Calculated properties

[r²SCAN + transition-state theory] oxygen vacancy, low-density amorphous InGaZnO4, 5.53 g/cc, 168-atom sample no. 4 (remark: a learned potential made the glass; not checked against measurements; corrected for the glass's own relaxation): base-10 logarithm of the defect diffusivity in cm²/s at 100 °C, Fermi energy at the conduction band edge, with trapping at charge 0 = -18.1, base-10 logarithm of the defect diffusivity in cm²/s at 200 °C, Fermi energy at the conduction band edge, with trapping at charge 0 = -14.4, base-10 logarithm of the defect diffusivity in cm²/s at 300 °C, Fermi energy at the conduction band edge, with trapping at charge 0 = -12.0, base-10 logarithm of the defect diffusivity in cm²/s at 400 °C, Fermi energy at the conduction band edge, with trapping at charge 0 = -10.3
[DD-PBE0 + transition-state theory with r²SCAN prefactors] H at an interstitial site in amorphous Ga-Zn oxide (Ga:Zn = 1:2 at. ratio), 156-atom sample no. 5 (remark: a learned potential made the glass; the activation energy is too high, to judge by measurements): base-10 logarithm of the defect diffusivity in cm²/s at 100 °C, Fermi energy at the conduction band edge, with trapping at charge -1 = -32.4, base-10 logarithm of the defect diffusivity in cm²/s at 200 °C, Fermi energy at the conduction band edge, with trapping at charge -1 = -25.9, base-10 logarithm of the defect diffusivity in cm²/s at 300 °C, Fermi energy at the conduction band edge, with trapping at charge -1 = -21.7, base-10 logarithm of the defect diffusivity in cm²/s at 400 °C, Fermi energy at the conduction band edge, with trapping at charge -1 = -18.7
[r²SCAN + transition-state theory] an O vacancy in amorphous In-Ga-Zn oxide (In:Ga:Zn = 4:2:3), 168-atom sample no. 3 (remark: a learned potential made the glass; not checked against measurements; corrected for the glass's own relaxation): defect diffusivity at 100 °C in charge state +2, as log10(D in cm²/s) = -19.7, defect diffusivity at 200 °C in charge state +2, as log10(D in cm²/s) = -15.5, defect diffusivity at 300 °C in charge state +2, as log10(D in cm²/s) = -12.8, defect diffusivity at 400 °C in charge state +2, as log10(D in cm²/s) = -11.0
[r²SCAN + transition-state theory] missing oxygen atom in amorphous In-Ga-Zn oxide with In, Ga and Zn in the atomic ratio 5:1:6, 162-atom sample no. 5 (remark: a learned potential made the glass; not checked against measurements): base-10 logarithm of the defect diffusivity in cm²/s at 100 °C, Fermi energy at the conduction band edge, with trapping at charge 0 = -15.0, base-10 logarithm of the defect diffusivity in cm²/s at 200 °C, Fermi energy at the conduction band edge, with trapping at charge 0 = -12.1, base-10 logarithm of the defect diffusivity in cm²/s at 300 °C, Fermi energy at the conduction band edge, with trapping at charge 0 = -10.2, base-10 logarithm of the defect diffusivity in cm²/s at 400 °C, Fermi energy at the conduction band edge, with trapping at charge 0 = -8.9